DFT results

We ran DFT-PBE on HfZrO4 (P-4m2) (remark: doubtful: it includes the strain energy of another functional's geometry) and found that its ΔH_f is -3.47 eV per atom.

We ran PET-MAD-S 1.6 (machine-learned potential) on CHf3N3Zr (Pmm2) and found that its lowest zone-center optical phonon frequency (negative if imaginary) is 96.47 cm⁻¹.

When Al3BGa2N6 (P3m1) is calculated with DFT-PBE, the hole eff. mass (directional harmonic avg.) is 0.676 m₀.

When ordered Ta0.25Nb0.75Se2 (P2/m) is calculated with SevenNet-l3i5 (machine-learned potential) (remark: doubtful: it includes the strain energy of another functional's geometry), the ΔH_f is -0.77 eV per atom.

When ZrTa2Si6 (C222) (-1.6% biaxial strain in the (010) plane) is calculated with DFT-r2SCAN, the longest Zr–X distance (X = first-shell neighbor) is 2.895 Å and the lattice strain perpendicular to the (010) planes is 0.570 %.

We ran DFT-PBEsol on AsNiO3 (R-3c) (remark: not the ground state) and found that its average volume per atom is 10.6 Å³/atom.

When Cd3O5Si (P4/nmm) is calculated with HSE06@PBE, the computed energy gap is 2.47 eV.

We ran DFT-PBE on hcp Sc (P63/mmc) and found that its ρ_calc is 3.030 g/cm3, its average nearest-neighbor distance is 3.216 Å, its lattice constant a is 3.319 Å, its c-axis lattice parameter is 5.166 Å and its mean distance d_avg of the 12 nearest atoms from the Sc site is 3.267 Å. In experiments on it, the density is 2.99 g/cm³ (α, 293 K) and a = 3.309, c = 5.268 Å (hexagonal close packed, 298 K, average of several determinations).